Simulation summary

transition-state theory with Eckart tunneling on PW6B95-D3(BJ)//ωB97X-D3(BJ) gives the gas-phase protolysis Cu(P(CH3)3)(acac) + HCl → Cu(P(CH3)3)Cl + Hacac (Hacac: acetylacetone (enol), acac: acetylacetonate) (remark: the same calculation in ωB97M-V missed its lab check on rates; overstated, as the saddle lies below the reactants) a log₁₀[k∞(100 °C)/(cm³ molec⁻¹ s⁻¹)] of -10.1, a log₁₀[k∞(200 °C)/(cm³ molec⁻¹ s⁻¹)] of -10.9, a log₁₀[k∞(300 °C)/(cm³ molec⁻¹ s⁻¹)] of -11.5 and a log₁₀[k∞(400 °C)/(cm³ molec⁻¹ s⁻¹)] of -11.8.
transition-state theory with Eckart tunneling on r2SCAN-D4//ωB97X-D3(BJ) gives the gas-phase ligand transfer Rh(hfacac)(CO)2 + AlCl3 -> RhCl(CO)2 + Al(hfacac)Cl2 (hfac: hexafluoroacetylacetonate) (remark: not checked against measurements; in ωB97M-V at 300 °C it's limited by collisions, so only an upper bound; overstated, as the saddle lies below the reactants; the pair may be trapped as a complex) a log₁₀[k∞(100 °C)/(cm³ molec⁻¹ s⁻¹)] of -9.7, a log₁₀[k∞(200 °C)/(cm³ molec⁻¹ s⁻¹)] of -9.6, a log₁₀[k∞(300 °C)/(cm³ molec⁻¹ s⁻¹)] of -9.9 and a log₁₀[k∞(400 °C)/(cm³ molec⁻¹ s⁻¹)] of -10.6.
transition-state theory with Eckart tunneling on ωB97M-V//ωB97X-D3(BJ) gives the gas-phase silylation Co(acac)2 + SiH2Cl2 = Co(SiHCl2)(acac) + Hacac (Hacac: acetylacetone (enol), acac: acetylacetonate) (remark: not checked against measurements) a log₁₀[k∞(100 °C)/(cm³ molec⁻¹ s⁻¹)] of -35.2, a log₁₀[k∞(200 °C)/(cm³ molec⁻¹ s⁻¹)] of -30.9, a log₁₀[k∞(300 °C)/(cm³ molec⁻¹ s⁻¹)] of -28.0 and a log₁₀[k∞(400 °C)/(cm³ molec⁻¹ s⁻¹)] of -26.0.
transition-state theory with Eckart tunneling on ωB97M-V//ωB97X-D3(BJ) gives the protolytic elimination of CH4 from W(CH3)6 + CH3OH to form W(CH3O)(CH3)5 in the gas phase (remark: this method missed its lab check on rates) a log₁₀[k∞(100 °C)/(cm³ molec⁻¹ s⁻¹)] of -21.3, a log₁₀[k∞(200 °C)/(cm³ molec⁻¹ s⁻¹)] of -20.2, a log₁₀[k∞(300 °C)/(cm³ molec⁻¹ s⁻¹)] of -19.3 and a log₁₀[k∞(400 °C)/(cm³ molec⁻¹ s⁻¹)] of -18.7.